Computed values

According to PBEsol, trigonal MnFe<sub>4</sub>Co (space group P3m1) has an incompressibility of 317 GPa.
At the HSE06 level, a neutral Cu interstitial in BaCuSnSb (space group P21/m) (32-atom cell) shows an average DOS within approximately ±0.4 eV of the Fermi level of 0.307 states/eV per atom.